First-principles data

compound & space group & functional & bulk modulus [GPa] \\
\hline
TaNiPt2 & I4/mmm & DFT (r2SCAN) & 276 \\
Hf$_{4}$C$_{3}$P & R-3m, #166 & DFT (r2SCAN) & 214 \\
sodium scandium tetrafluoride & P3$_{1}$, #144 & DFT (r2SCAN) & 66 \\
C$_{10}$H$_{10}$CdCl$_{4}$N$_{2}$ & C2/c, #15 & r2SCAN+rVV10 & 27 \\
cesium strontium fluoride & Pm-3m, #221 & DFT (r2SCAN) & 45 \\
hexagonal ErPdAl & - & DFT (r2SCAN) & 107 \\
Zr$_{4}$Ag$_{3}$ & I4/mmm, #139 & DFT (r2SCAN) & 112 \\
Ca$_{2}$MnCu$_{3}$As$_{4}$ & P-4m2, #115 & DFT (r2SCAN) & 81 \\
Sc$_{3}$Ru$_{3}$Ge$_{2}$Si & P-62m, #189 & DFT (r2SCAN) & 162 \\
YBi$_{2}$WO$_{8}$ & Cmmm, #65 & DFT (r2SCAN) & 143 \\
CeCo3B2 & P6/mmm & DFT (r2SCAN) & 203 \\
Ti$_{2}$NbZnN & P4/mmm, #123 & DFT (r2SCAN) & 186 \\